Computed values

Crystal	Space group	Theory	Reflectivity at 450 nm [%]	Reflectivity at 550 nm [%]	Reflectivity at 633 nm [%]	Reflectivity at 650 nm [%]
YBa2O4	I4/mmm, no. 139	r2SCAN	5	12	34	34
Au2Nb2Ta	I4/mmm, no. 139	r2SCAN	55	56	54	53
Ir2RhRuLa6	R3, no. 146	r2SCAN	52	48	48	49
Zn2PtZr	F-43m, no. 216	r2SCAN	48	45	56	59